Within HSEsol, LiZnPTe2Se2 [C2] (remark: doubtful: it includes the strain energy of another functional's geometry) is found to have an enthalpy of mixing ΔH_mix from the I-4 end members LiZnPTe4 and LiZnPSe4 of 4.819 meV/atom.